NaOH·2H$_{2}$O in P4mm / PET-MAD, harmonic (on a structure that the potential relaxed and DFT didn't) / lowest Γ-point optical phonon frequency from a machine-learned potential (negative if imaginary): 130 cm⁻¹ / MLIP highest zone-center phonon frequency without the non-analytical correction: 3870 cm⁻¹ / MLIP-predicted frequency of the softest cell-doubling mode (negative for an unstable mode): -60 cm⁻¹ / largest imaginary phonon frequency from a machine-learning potential (given as negative, 0 if none): -60 cm⁻¹ / MLIP maximum phonon frequency: 3881 cm⁻¹
CeTcB$_{2}$ in Pnma / r2SCAN meta-GGA / density: 8.31 g cm⁻³ / energy above the convex hull of competing phases: 19 meV/atom / cohesion energy: 6.19 eV per atom / N(E$_{F}$): 0.82 per eV per atom